DFT results

amorphous SiO2 surface with an OH density of 4.1 nm⁻², reaction O-H* + EtI → O-C2H5* + HI (EtI = iodoethane), 1.45 nm² cell, gas at 10 Pa / transition-state theory on r2SCAN+rVV10 (remark: this method missed its lab check on sticking probabilities; one patch of a glass that a learned potential made; the slab has a lower form) / Arrhenius activation energy of the surface reaction starting from the adsorbed state at 250 °C: 1.94 eV / log₁₀ of the Arrhenius prefactor for the surface reaction starting from the adsorbed state, in s⁻¹, at 250 °C: 12.9 / log10 of the forward rate constant from the adsorbed state (s⁻¹) at 250 °C: -5.8 / base-10 logarithm of the reverse rate coefficient in s⁻¹ at 250 °C: -0.8 / log10 of the reaction probability at 250 °C: -15.9